Simulation summary

Formula; System; Theory; Remark; Result
amorphous SiO2 with 4.1 OH/nm²; "reaction C6H12BO3* + H* → C6H13BO3 at a full inhibitor layer of pinacolborane (bound by HBpin + H* → BC6H12O2* + H2; 2.8 per nm²), 1.45 nm² supercell"; transition-state theory on optB88-vdW//r²SCAN+rVV10; "r2SCAN+rVV10 missed its lab check on layers' densities and losses; one patch of a glass that a learned potential made; the loss may only thin the layer; the reference surface relaxed to a lower form; the slab has a lower form"; "base-10 logarithm of the per-site net rate in s⁻¹ at 150 °C, assuming no competing reactions -7.6; base-10 logarithm of the per-site net rate in s⁻¹ at 250 °C, assuming no competing reactions -3.2; base-10 logarithm of the per-site net rate in s⁻¹ at 350 °C, assuming no competing reactions -0.6; base-10 logarithm of the per-site net rate in s⁻¹ at 450 °C, assuming no competing reactions 1.2"
pristine (100) surface of TiN; "reaction [C2H2N3]* + MoCl5 → Cl* + [C2H2N3]MoCl4* at a full inhibitor layer of 1,2,4-triazole (bound by triazole → C2H2N3* + ½ H2; 5.6 per nm²), at a gas pressure of 10 Pa, in a 1.78 nm² simulation cell"; transition-state theory on r²SCAN+rVV10; "not checked against measurements; from a constrained structure, not a true saddle; the final products' energy is unknown; with estimated vibrations"; "base-10 logarithm of the per-site net rate in s⁻¹ at 250 °C, assuming no competing reactions -35.4; base-10 logarithm of the per-site net rate in s⁻¹ at 400 °C, assuming no competing reactions -28.0; base-10 logarithm of the per-site net rate in s⁻¹ at 550 °C, assuming no competing reactions -23.3"
Ru (0001), bare; "reaction Ta(NMe2)5 → Ta(NMe2)4* + NMe2* (Ta(NMe2)5 = pentakis(dimethylamido)tantalum) at a full inhibitor layer of acetic acid (bound by AcOH → C2H3O2* + ½ H2; 7.6 per nm²), at a gas pressure of 10 Pa, in a 1.57 nm² simulation cell"; transition-state theory on r²SCAN+rVV10; "not checked against measurements; a surface atom is drawn up, over an unknown barrier; from a constrained structure, not a true saddle; its electronic state is in doubt; the final products' energy is unknown; the top may be a constrained point on the way into the layer; with estimated vibrations"; "base-10 logarithm of the per-site net rate in s⁻¹ at 150 °C, assuming no competing reactions -68.3; base-10 logarithm of the per-site net rate in s⁻¹ at 250 °C, assuming no competing reactions -56.5; base-10 logarithm of the per-site net rate in s⁻¹ at 350 °C, assuming no competing reactions -48.4"
Mo (110), bare; "reaction Mo(PhEt)2 → C16H19Mo* + H* (by C-H scission; Mo(PhEt)2 = bis(ethylbenzene)molybdenum) at a full inhibitor layer of butanal (bound by butanal → C4H7O* + ½ H2; 5.9 per nm²), less one molecule per cell,, at a gas pressure of 10 Pa, in a 1.54 nm² simulation cell"; transition-state theory on r²SCAN+rVV10; "not checked against measurements; assumes that the H is carried off; with estimated vibrations"; "base-10 logarithm of the per-site net rate in s⁻¹ at 150 °C, assuming no competing reactions -13.9; base-10 logarithm of the per-site net rate in s⁻¹ at 250 °C, assuming no competing reactions -11.7; base-10 logarithm of the per-site net rate in s⁻¹ at 350 °C, assuming no competing reactions -10.1"